First-principles data

Ag1 S4 Sr1 Ta1 [No. 11] / r²SCAN+rVV10 shifted to the HSE06 gap / long-wavelength index of refraction: 2.44 / ε_inf: 5.95 / optical constant n at 589 nm: 2.61 / optical birefringence (λ → ∞): 0.148 / double refraction for 589 nm light: 0.183 / V-number: 9.9
Ba1 F1 [No. 166] / r²SCAN / σ_abs/V for a small spherical nanoparticle in water at λ = 400–700 nm: 54 μm²/μm³ / σ_abs/V for a small spherical nanoparticle in water at λ = 700–1350 nm: 14 μm²/μm³
ZrTi5Sn3 [P63/mcm] / r²SCAN / heat of formation: -0.41 eV/atom
Pd8AuGa2 [Immm] / r²SCAN / resistivity × MFP, worst axis: 18.7 ×10⁻¹⁶ Ω m²
Ga1 La1 Rh2 Si1 [No. 107] / r²SCAN / real part of the dielectric function at 633 nm: 1.0 / ε2 at 633 nm: 15
F9 Hg2 Mg1 Rb3 [No. 164] / r²SCAN / EFG Vzz (Mg): 0.104 ×10²¹ V/m² / Mg-site field-gradient asymmetry parameter: 0.00 / magnitude of e²qQ/h at the Mg site: 0.503 MHz / frequency of the uppermost Mg NQR line: 0.151 MHz
AgAuZn4 [C2/m] / r²SCAN / volume: 15.0 Å³ per atom
Ca3 P2 [No. 206] / r²SCAN+rVV10 / C11: 63.7 GPa / C12: 33.4 GPa / C44: 22.0 GPa
C4H14Cl2N2Pd [No. 14] / r²SCAN+rVV10 / energy separation between the two highest valence bands: 0.00 eV
Ga2 S5 Sr2 [No. 61] / r²SCAN / heat of formation: -1.61 eV/atom
Mn3 Na3 Ni1 S8 [No. 166] / r²SCAN / heat of formation: -0.94 eV/atom
Ir3 La2 Sb4 Zn1 [No. 115] / r²SCAN / interband part of Im ε(ω) at a photon energy of 0.5 eV: 47 / interband part of Im ε(ω) at a photon energy of 0.75 eV: 29 / interband part of Im ε(ω) at a photon energy of 1 eV: 20 / interband part of Im ε(ω) at a photon energy of 1.25 eV: 17 / interband part of Im ε(ω) at a photon energy of 1.5 eV: 14 / interband part of Im ε(ω) at a photon energy of 2 eV: 14
Bi2 Sc1 Sr1 [No. 166] / r²SCAN+rVV10 / interband part of Im ε(ω) at a photon energy of 3 eV: 7.1 / interband part of Im ε(ω) at a photon energy of 5 eV: 8.0
Ca3Au2As [P-3m1] / r²SCAN / CIELAB lightness: 78 / a* value: -2 / b* coordinate in CIELAB colour space: 1 / metric chroma C*ab: 2
Cu1 Hf1 Rh1 Sc1 [No. 216] / r²SCAN / mean Bader effective charge QB of Sc: 1.56 e / mean Bader effective charge QB of Hf: 1.50 e / mean Bader effective charge QB of Rh: -2.03 e / mean Bader effective charge QB of Cu: -1.04 e
CsK2CdCl5 [Immm] / r²SCAN+rVV10 / electron occupation of the 3p subshell per chlorine atom: 5.8 / Cl 3p-band center vs. VBM (occupied states): -1.06 eV